Simulation summary

Formula	Space group	Case	Theory	Remark	Result
Ga2Co21B6	Fm-3m	-	GGA-PBEsol	-	ΔHf -0.24 eV atom⁻¹
NiTiSi4	C2/m	neutral nickel antisite on the silicon site (Ni_Si) (next to 1 Ni, 3 Si and 3 Ti), supercell size: 36 atoms	BEEF-vdW	-	average DOS within approximately ±0.4 eV of the Fermi level 0.389 states/eV per atom
Zr4Sb2AsP	P-3m1	neutral Zr vacancy (3-fold site), 32-atom cell, from the pure elements	MACE-MPA-0 (machine-learned potential)	-	energy of formation 3.14 eV
Ga7InP8	I-4m2	substitutional selenium impurity at the phosphorus site (Se_P) (next to 4 Ga), 1/16 substitution	r2SCAN+D3(BJ)-ATM	-	calculated maximum gap around the Fermi energy 1.313 eV; calculated electronic gap between occupied and empty levels 0.000 eV
(100) Cu2Rh5Mn surface	I4/mmm	slab thickness = 5.6 Å	r2SCAN meta-GGA	-	average DOS within approximately ±0.2 eV of the Fermi level 1.252 states/eV per atom; spin polarization around the Fermi energy 25.84 %; max. atomic spin moment ms 4.152 Bohr magnetons
Cr4GeC2As	P-6m2	P substituting for C, 1 in 8	GGA-PBEsol	doubtful: the cells may be in different spin or electronic states, so their differences needn't come from the stated change	average DOS within approximately ±0.4 eV of the Fermi level 0.921 states/eV per atom; spin polarization around the Fermi energy 7.77 %; net magnetic moment of the simulation cell (spin only) 3.402 Bohr magnetons; max. atomic spin moment ms 1.129 Bohr magnetons
CrZr2HfN4	I-4m2	neutral zirconium antisite on the hafnium site (Zr_Hf), supercell size: 32 atoms	r2SCAN meta-GGA	-	average outward displacement of the defect's nearest neighbors 0.027 angstrom; maximum change in position of a host atom 0.027 angstrom
Heusler InCu2Ce	-	-	GGA-PBEsol	-	ΔHf -0.22 eV atom⁻¹
Al3AuRh2Zr3	P-62m	-	r2SCAN meta-GGA	-	unit cell dimension a 7.265 angstrom; unit-cell parameter c 3.477 angstrom
(010) Ag2CaGeF8 surface	Cmmm	slab thickness = 11.4 Å	PBEsol+D3	-	calculated smallest valence-to-conduction band gap at the same k-point 1.867 eV
ZnTeMoO6	P21212	substitutional tungsten impurity at the molybdenum site (W_Mo), 1/4 substitution	HSE06+D3(BJ)	-	calculated maximum gap around the Fermi energy 4.159 eV; calculated electronic gap between occupied and empty levels 4.159 eV
Ba2Mg3Pt2	C2/m	-	MACE-MPA-0 (machine-learned potential)	-	ΔHf -0.60 eV atom⁻¹